r2SCAN gives W3Si4 [I4/mmm] a number of electrons in occupied 5d states per W atom of 5.3, a centre of gravity of the occupied W 5d states with respect to the Fermi energy of -3.12 eV, a number of electrons in occupied 3p states per Si atom of 2.7 and a centre of gravity of the occupied Si 3p states with respect to the Fermi energy of -4.84 eV.
HSE06 predicts that C6H6CuN2O4 [C2/c] has a theoretical bandgap energy of 3.72 eV.
r2SCAN+U predicts that K3Ca2UO6 [C2/m] has a number of electrons in occupied 2p states per O atom of 5.0 and an occupied O 2p band center relative to the valence band maximum of -2.63 eV.
r2SCAN gives safflorite (cobalt diarsenide) [Pnnm] (remark: metallic, and in good metals electrons carry most of the heat) a K/G of 1.39, a compressional wave velocity of 6.04 km/s, a transverse speed of sound of 3.66 km/s, a mean acoustic wave velocity of 4.04 km/s, a T_D of 484 K and a minimum lattice thermal conductivity of 1.2 W/m-K.
r2SCAN gives YBO3 (yttrium borate) [R-3c] a number of electrons in occupied 4d states per Y atom of 1.1, an occupied Y 4d band center relative to the valence band maximum of -3.01 eV, a number of electrons in occupied 2p states per B atom of 1.0, an occupied B 2p band center relative to the valence band maximum of -4.19 eV, a number of electrons in occupied 2p states per O atom of 4.9 and an occupied O 2p band center relative to the valence band maximum of -2.48 eV.
r2SCAN+U gives CsRb2CrF6 [P-1] a magnetization of 0.18 T.
r2SCAN predicts that FePd3Cu2 [Cmmm] has an average Bader volume of Fe of 10.3 Å³, an average Bader volume of Pd of 16.0 Å³ and an average Bader volume of Cu of 11.1 Å³.
r2SCAN gives LaPd3Ga4 [P4/mmm] a Ga quadrupolar coupling magnitude of 13.3 MHz and a highest ν_NQR(Ga) of 7.19 MHz.
r2SCAN+SOC gives C2O2Cl4 [P21/c] a VB spin splitting of 0.00 meV, a valence-band spin-splitting constant of 0.00 eV Å, a SOC-induced conduction-band spin splitting of 0.00 meV and a k-linear conduction-band spin-splitting coefficient of 0.00 eV Å.
r2SCAN predicts that Pd3Pt2Au2 [P-1] has a magnetization of 0.11 T and a degree of spin polarisation at the Fermi energy of -33 %.
r2SCAN predicts that Sc5Al [Cmmm] has a DOS at the Fermi level of 0.54 per eV per atom.
r2SCAN predicts that Cs2Sn2Ge2O7 [P-3m1] has an energy separation between the two highest valence bands of 0.70 eV.
r2SCAN+U shifted to the HSE06 gap gives Ba2CaYCo8O14 [P1] a refractive index at 589 nm in a direction 29° from the a axis of 2.21, a n(589 nm) at 27° from c of 2.29 and a refractive index at 589 nm in a direction 58° from the b axis of 2.32.
r2SCAN predicts that ZrCuAgAl [F-43m] has a L* value of 71, a color coordinate a* of 8, a b* value of 1 and a chroma (C*_ab) of 8.
r2SCAN predicts that TiMnCu4Al2 [P4/mmm] has a resistivity–mean free path product along the worst axis of 16.0 ×10⁻¹⁶ Ω m² and a degree of transport spin polarisation of -5 %.
r2SCAN+U gives K2Co(H2P2O7)2·2H2O [P-1] an elastic constant C24 of 4.2 GPa, an elastic constant C25 of 2.9 GPa, an elastic constant C26 of -0.4 GPa, an elastic constant C34 of 6.9 GPa, an elastic constant C35 of 4.7 GPa and an elastic constant C36 of 0.6 GPa.
HSE06 predicts that K4U3O10 [Cmmm] has a theoretical minimum direct band gap of 2.77 eV.
r2SCAN predicts that Y4NiPt3 [Pm] has an absorption cross section per particle volume (C_abs/V) for a small sphere immersed in water, 400 to 700 nm of 18 μm²/μm³ and an absorption cross section per particle volume (C_abs/V) for a small sphere immersed in water, 700 to 1350 nm of 5.9 μm²/μm³.
r2SCAN+rVV10 predicts that Rb2LiLuBr6 [Fm-3m] has a CBM effective mass of 1.50 mₑ.
r2SCAN gives Ca2Pt5Au5 [Pmmm] a plasma frequency ω_p of 4.29 eV, an RMS Fermi velocity of 6.21 ×10⁵ m/s, a ρλ of 17.7 ×10⁻¹⁶ Ω m², a minimum plasma frequency of 3.65 eV, a highest plasma frequency ω_p in any direction of 5.01 eV and a ρλ product along the best axis of 14.5 ×10⁻¹⁶ Ω m².
r2SCAN predicts that KBi(CO3)2 [C2/c] has an electron effective mass m* along a direction tilted 6° from the reciprocal axis a* of 1.4 mₑ, an electron effective mass at 6° from the c axis of 2.1 mₑ and an electron effective mass along b of 3.4 mₑ.
r2SCAN predicts that YAu3Zn3 [R-3] has an Y 4d contribution to N(E_F) in states per eV per Y atom of 0.61, an Au 5d contribution to N(E_F) in states per eV per Au atom of 0.044 and a Zn 3d contribution to N(E_F) in states per eV per Zn atom of 0.004.
r2SCAN predicts that Cd2MnS3 [Cm] has an enthalpy of formation of -0.90 eV atom⁻¹.
r2SCAN predicts that Ca2FeN2 [C2/m] has an elastic constant C44 of 31.8 GPa, an elastic constant C55 of 43.9 GPa, an elastic constant C66 of 40.9 GPa, an elastic constant C15 of 15.1 GPa, an elastic constant C25 of -6.5 GPa and an elastic constant C35 of 23.7 GPa.
r2SCAN+U gives Ce2SCl4 [C2/c] a site-resolved magnetic moment (Ce) of 0.99 μ_B.
HSE06 predicts that GeSb2Te4 (GST124) [R3m] has a theoretical bandgap energy of 0.39 eV.
r2SCAN predicts that MoCo2Ir [Cmcm] has an enthalpy of formation of -0.09 eV atom⁻¹.
r2SCAN predicts that V (vanadium) [P63/mmc] has an interband contribution to ε_2 at 3 eV of 28 and an interband contribution to ε_2 at 5 eV of 8.7.
r2SCAN+rVV10 predicts that C3H15Cl3MnNO3P [P21] has a site-resolved magnetic moment (Mn) of 4.20 μ_B.
r2SCAN+rVV10 predicts that FrCl8 [C2/m] has a shortest Cl–Cl distance of 2.04 Å and a nearest-neighbour Fr–Cl distance of 3.42 Å.
r2SCAN gives La15Mg4In [P4/mmm] a reflectance (λ = 450 nm) of 65 %, a reflectance (λ = 550 nm) of 72 %, a reflectance (λ = 633 nm) of 72 % and a reflectance (λ = 650 nm) of 72 %.
r2SCAN+rVV10 predicts that LaIn2Bi2 [Cmcm] has a DOS at the Fermi level of 0.40 per eV per atom.